When an O atom (bonded to 1 In, 1 Ga and 1 Zn; 3.72 Å from the defect) at interstitial H (charge -1; as a hydroxyl; nearest metals Zn at 2.4 Å, Zn at 2.5 Å, In at 2.7 Å, In at 2.8 Å and Ga at 3.2 Å) in a-InGaZnO4 obtained at a quenching rate of 270 K ps⁻¹ is calculated with r²SCAN (remark: such values missed their lab check; a learned potential made the glass; metals trap two of the electrons, and in HSE06 such forms are almost never as stable as charge +1), the ¹⁷O NMR quadrupolar coupling parameter C_Q is 3.68 MHz and the electric field gradient asymmetry parameter is 0.64.